{"compound": "mercury oxide (HgO)", "space_group": "F-43m, no. 216", "method": "MACE-MPA-0 (machine-learned potential)", "total energy with respect to the NaCl-type structure [meV per atom]": -36.17}
{"compound": "bismuth monotelluride (BiTe)", "space_group": "F-43m, no. 216", "method": "PET-OMAD-S (machine-learned potential)", "total energy with respect to the NaCl-type structure [meV per atom]": 398.4}